DFT results

Compound	Symmetry	System	Theory	Remark	Formation energy [eV]
ScN	I4/mmm	neutral H interstitial defect, N-rich chemical potentials, 32 atoms per supercell, biaxial ε_∥ = +1.6% in (001)	DFT (PBEsol)	-	0.65
L11 PtCu	R-3m	neutral Pt vacancy, 32-atom cell, Pt-rich	DFT (PBE)	-	1.83
TiNbC2	R-3m	neutral vacant C site, relative to the pure elements, supercell of 28 atoms	r2SCAN meta-GGA	-	0.55
Cd5HgS2Se4	P3m1	neutral vacant S site (next to 1 Cd and 3 Hg), relative to the pure elements, supercell of 36 atoms	optB88-vdW	doubtful: it includes the strain energy of another functional's geometry	1.41